DFT results

[r2SCAN] SrSeO4 [I41/a], -1.5% biaxial strain in the (001) plane: lowest optical phonon at the zone centre (negative if imaginary) = 101.4 cm⁻¹, mean electronic relative permittivity = 2.974, long-wavelength refractive index (mean over directions) = 1.725, birefringence (extraordinary less ordinary index) = -0.013
[PBEsol] SrAg2Se2 [P-3m1]: lowest optical phonon at the zone centre (negative if imaginary) = 49.67 cm⁻¹